DFT results

Hf4InC2P (P-6m2)
functional: DFT (r2SCAN)
stiffness coefficient c11: 303 GPa
stiffness coefficient c12: 78.0 GPa
stiffness coefficient c13: 88.6 GPa
stiffness coefficient c33: 296 GPa
stiffness coefficient c44: 109 GPa

ZrTi4S8 (R-3m)
functional: DFT (r2SCAN)
stiffness coefficient c11: 161 GPa
stiffness coefficient c12: 35.3 GPa
stiffness coefficient c13: 44.4 GPa
stiffness coefficient c33: 119 GPa
stiffness coefficient c44: 52.3 GPa
stiffness coefficient c14: -15.6 GPa

KGdPdO3 (C2/m)
functional: DFT (r2SCAN)
stiffness coefficient c46: 3.5 GPa

MgSb (Pbca)
functional: r2SCAN+rVV10
stiffness coefficient c44: 19.4 GPa
stiffness coefficient c55: 15.6 GPa
stiffness coefficient c66: 27.2 GPa

Tl2PbHfS4 (C2/c)
functional: r2SCAN+rVV10
stiffness coefficient c46: 10.9 GPa

Ta2MoFe (Fm-3m)
functional: DFT (r2SCAN)
stiffness coefficient c11: 407 GPa
stiffness coefficient c12: 127 GPa
stiffness coefficient c44: 90.1 GPa

Cs3AsO3S (P2_1/m)
functional: r2SCAN+rVV10
stiffness coefficient c46: 0.1 GPa

Ta2NbMo5 (I4/mmm)
functional: DFT (r2SCAN)
stiffness coefficient c11: 370 GPa
stiffness coefficient c12: 214 GPa
stiffness coefficient c13: 153 GPa
stiffness coefficient c33: 431 GPa
stiffness coefficient c44: 79.6 GPa
stiffness coefficient c66: 139 GPa